Simulation summary

Crystal & System & Functional & Remark & Integrated spin density summed over all B sites [electrons] & Integrated spin density summed over all C sites [electrons] & Integrated spin density summed over all H sites [electrons] & Integrated spin density summed over all N sites [electrons] \\
\hline
h-BN & carbon at the nitrogen position adjacent to a hydrogen interstitial ($\mathrm{C_{N}}$–$\mathrm{H_{i}}$), expt. lattice, charge state -1, total spin 1/2, point group ≈ C3v & DD-PBE0 on HSE06 geometries & this charge is never the stable one & 0.65 & 0.08 & 0.19 & 0.09 \\